## clean (2×1)-reconstructed Si0.5Ge0.5(001) under −2.0% epitaxial strain, matched to Si, reaction BH3(g) → BH2* + H* (dissociative adsorption) at the two atoms of one dimer (bare Si and bare Si), lateral cell area of 2.36 nm²
r2SCAN+rVV10 results
remark: not checked against measurements; one random arrangement of the alloy
adsorption energy before reaction (negative if bound): -2.12 eV
reaction energy (from the separated reactants to the product): -2.07 eV

## pristine (100) surface of TiN, reaction [CH3O]* + Mo(NtBu)2(NMe2)2 → NMe2* + [CH3O]Mo(NtBu)2(NMe2) (Mo(NtBu)2(NMe2)2 = bis(tert-butylimido)bis(dimethylamido)molybdenum) at a full inhibitor layer of trimethoxy(propyl)silane (bound by Si(nPr)(OMe)3 → SiC5H13O2* + CH3O*; 1.7 per nm²), less one molecule per cell,, slab cell with a surface area of 1.78 nm²
optB88-vdW//r2SCAN+rVV10 results
remark: not checked against measurements; in the adsorbed product the ligand only bridges to the surface
reaction energy (from the separated reactants to the adsorbed products): -0.55 eV

## amorphous InGaZnO_x (In/Ga/Zn molar ratio 3/1/1), nearest metal to an H on metal at an O vacancy holding one H (charge +1)
LAK ΔSCF on r2SCAN geometries results
remark: not checked against measurements; a learned potential made the glass; some sites include a lasting rearrangement of the glass
scatter (1σ) of the core-level In 3d binding-energy shift (over 5 sites where that is In): 0.19 eV

## atomic O adsorbed on β-Si3N4(0001) with 6.0 Cl and 6.0 NH per nm², coverage 0.67 per nm²
r2SCAN+rVV10 results
remark: at best metastable, as a reacted form is lower in r2SCAN+rVV10; a bond of the surface opens
net Bader charge on the adsorbate: -1.01 e
vacuum level shift on adsorption: 0.08 eV
magnitude of the adsorbate's Hirshfeld spin moment: 0.00 μB

## Ga-Zn-O in the amorphous phase (Ga:Zn at. ratio 2:1), Zn atom (bonded to 5 O at 1.94 to 2.23 Å), quenched structure 1, no defects
DFT (r2SCAN) results
remark: such values missed their lab check; a learned potential made the glass
quadrupole coupling C_Q of ⁶⁷Zn: -16.5 MHz
field-gradient asymmetry η: 0.43

## amorphous InGaZnO_x (In/Ga/Zn molar ratio 10/1/1), In atom (bonded to 6 O at 2.10 to 2.32 Å) (the lower in coupling of 2 such), quenched structure 2, no defects
HSE06 on r2SCAN geometries results
remark: such values missed their lab check, which had only other elements; a learned potential made the glass
quadrupole coupling C_Q of ¹¹⁵In: -173 MHz

## β-gallia, point defect C_i, charge +3, spin 1/2, about Cs symmetry, nucleus: Ga with 6 O at 1.87 to 2.16 Å, 2.56 Å from the atom with the most spin
hybrid DFT (HSE06) results
remark: this charge is never the stable one
net spin on the atom (in its Voronoi cell): 0.011 electrons
net s spin on the atom (in its PAW sphere): 0.006 electrons
net p spin on the atom (in its PAW sphere): 0.003 electrons
net d spin on the atom (in its PAW sphere): 0.001 electrons

## SiCl2 adsorbed on Sc/Si-terminated ScSi(010) (axes c < a < b)
r2SCAN+rVV10//rev-vdW-DF2 results
remark: the same calculation in rev-vdW-DF2 missed its lab check
adsorption energy (negative if bound): -3.43 eV
formation energy (against HCl(g), SiH4(g) and H2(g)): -3.34 eV

## bare Cu(111), reaction [C11H19O2]* + Hf(NMe2)4 → NMe2* + [C11H19O2]Hf(NMe2)3* (Hf(NMe2)4 = tetrakis(dimethylamido)hafnium) at a full inhibitor layer of 2,2,6,6-tetramethyl-3,5-heptanedione (enol) (bound by Hthd → C11H19O2* + ½ H2; 1.3 per nm²), 1.48 nm² cell
optB88-vdW//r2SCAN+rVV10 results
remark: not checked against measurements; an unconfirmed saddle
transition-state energy (relative to the separated reactants): -1.61 eV

## Li2ZnGe (P6_3/mmc), geometry optimized at the r²SCAN level
r2SCAN + spin-orbit coupling results
ballistic conductance per area (across the (0001) plane): 0.0626 ×10¹⁵ S/m²
ballistic conductance per area (across the (10-10) plane): 0.172 ×10¹⁵ S/m²
ballistic conductance per area (across the (11-20) plane): 0.172 ×10¹⁵ S/m²
ballistic conductance per area (across the (10-11) plane): 0.161 ×10¹⁵ S/m²

## amorphous HfO2 with 6.7 OH per 100 Å² of surface, reaction O-H* + Hf(NMe2)4 → O-Hf(NMe2)3* + HNMe2 (Hf(NMe2)4 = tetrakis(dimethylamido)hafnium) at a full inhibitor layer of pivalic acid (bound by tBuCOOH + OH* → C5H9O2* + H2O; 3.3 per nm²), slab cell with a surface area of 1.19 nm²
r2SCAN+rVV10 results
remark: not checked against measurements; a surface atom is drawn up, over an unknown barrier; an unconfirmed saddle; one patch of a glass that a learned potential made
transition-state energy (relative to the separated reactants): 1.88 eV
activation barrier (from the adsorbed state): 2.52 eV
shift of the transition-state energy by the inhibitor (inhibited less uninhibited surface, each at its best site): 3.94 eV

## solid Ru(C5H4Me)2, molecular solid, space group: P21/c, formula units per primitive cell: 4, packing: hypothetical, from the Fe analog
rev-vdW-DF2 results
remark: this method missed its lab check on differences between like compounds; probably too high, as the crystal has no thermal expansion or disorder
sublimation entropy at 298 K and 1 bar: 199 J/(mol K)

## short-circuited Ir/o-Hf0.5Zr0.5O2/Ir heterostructure (polar Pca2_1 phase, all layers (001)-oriented), thickness = 8 cation planes, ordered alloy configuration, misfit strain applied to the fcc Ir electrodes, abrupt interfaces and a single domain assumed, polarization w.r.t. nonpolar cubic fluorite
RPBE on r2SCAN+rVV10 geometries results
remark: the same calculation in r2SCAN+rVV10 missed its lab check; the electrode is strained by up to 7.4%; an electrode reconstructed; includes any change in the interface's bonding
change in the electron barrier on polarization switching (pointing away from the electrode minus toward it): -0.45 eV

## Si–O bond cleavage in Si(OSiH3)2(OH)-OSiH3 (a cluster model of SiO2) by F⁻ in aqueous solution, explicit solvation by 3 further H2O, 1 mol dm⁻³ etchant, by an associative mechanism
ωB97M-V/C-PCM//B3LYP-D4 results
remark: this method missed its lab check
Gibbs energy of the reactant complex relative to the separated reactants (25 °C): 19.9 kJ/mol
Gibbs energy of the first transition state relative to the separated reactants (Si-F forms, 25 °C): 34.2 kJ/mol
Gibbs energy of the intermediate relative to the separated reactants (adduct, 25 °C): 19.7 kJ/mol
Gibbs energy of the second transition state relative to the separated reactants (Si-O breaks, 25 °C): 66.9 kJ/mol
Gibbs energy of the product complex relative to the separated reactants (25 °C): 30.3 kJ/mol

## reaction Mo(CH2CHCH2)Cp(CO)2* → Mo(cyclo[CCHCHCHCH])(CH2CHCH2)(CO)2* + H* on Mo(321)
RPBE//rev-vdW-DF2 results
remark: a lower path, on which other bonds change too, may exist; the barrier may be far too high, as the path may not begin at the reactant's lowest pose
activation barrier from the adsorbed reactant: 1.64 eV
energy of the transition state relative to the gas-phase reactant: -0.71 eV

## Ir(111), with a quarter layer of O in fcc hollows (2×2), Br atom (bonded to Ir of the surface; one of 2 alike) of reacted Br2 (split into 2 × Br (on Ir)), coverage 0.98 per nm²
r2SCAN ΔSCF on r2SCAN+rVV10 geometries results
remark: other products may be lower
core-level Br 3d5/2 binding energy (from the Fermi level, calibrated to one measured line): 67.30 eV

## alpha-quartz silicon dioxide, point defect Zn_Si
DD-RSH-CAM results
remark: the host's gap may be too wide
transition level above valence band (-1/-2): 5.47 eV
transition level below conduction band (-1/-2): 5.46 eV

## gaseous SiF3(SH), name: trifluoro(sulfanyl)silane
CCSD(T)//ωB97X-D3(BJ) results
remark: not checked against measurements
vertical ionization energy: 11.22 eV
adiabatic ionization energy: 10.67 eV
adiabatic electron affinity (the anion is in loosely held pieces): 0.02 eV
anion vertical detachment energy (the anion is in loosely held pieces): 3.04 eV

## surface decomposition of SiClF3* to SiClF2* + F* on the Si termination of TiSi2(111) in the C54 phase
rev-vdW-DF2 results
remark: DFT didn't follow the whole path
Si-F distance in the transition state (breaking bond): 1.74 Å
magnitude of the transition state's imaginary frequency (rigid slab): 66 cm-1
net Bader charge on the adsorbate in the transition state: -0.45 e
zero-point correction to the forward barrier: -0.04 eV

## surface decomposition of AlFI2* to AlFI* + I* on the Al termination of Al3Ta(110)
r2SCAN+rVV10//rev-vdW-DF2 results
remark: this method puts whole depositions too far uphill
reaction energy (each species adsorbed separately): 0.55 eV

## Al2O3 in non-crystalline form, reaction Al-O + H2 → Al-H + H-O of one molecule with one Al-O bond, one representative bond, d(Al–O) = 1.83 Å, forming ∠Al–O–Al = 98° and 107°, attacked Al bound to 5 O, leaving O to 3 Al
PBE0-D3(BJ) on r2SCAN+rVV10 geometries results
remark: barely checked against measurements; a learned potential made the glass; probably about 0.2 eV too low, to judge by coupled cluster on molecules; the search is unsure in glasses with a metal
transition-state energy (relative to the free gas and the empty glass): 2.42 eV

## the aqueous cleavage of the Ge-Si bond of GeH2(SiH3)-SiH3 (a cluster model of SiGe) by NH3, 3 further explicit waters, etchant at 1 mol/L, direct path with no adduct
PBE0-D3(BJ)/SMD//B3LYP-D4 results
remark: this method missed its lab check; the change with temperature is unreliable; ωB97M-V's barriers for Ge and SiGe are far above those from measured etch rates
log10 of the Eyring rate per bond in s⁻¹ (80 °C, 1 mol/L of etchant): -13.6

## amorphous InGaZnO_x (In/Ga/Zn molar ratio 1/4/1), Ga atom (bonded to 5 O; 2.85 Å from the defect) at interstitial H (charge -1; as H on metal; nearest metals Ga at 1.6 Å, Ga at 1.7 Å, Ga at 2.9 Å, Ga at 3.1 Å and Ga at 3.2 Å)
HSE06 on r2SCAN geometries results
remark: such values missed their lab check; a learned potential made the glass; usually not the lowest form at this charge
quadrupole coupling C_Q of ⁷¹Ga: 9.5 MHz

## centrosymmetric orthorhombic (Pbcn) Hf0.5Zr0.5O2 with In dopants on 12.5% and Ta dopants on 12.5% of the metal sites, fully relaxed Hf12Zr12In4Ta4O64 supercell, one special quasi-random structure
r2SCAN+rVV10 results
volume per cation site: 36.58 Å³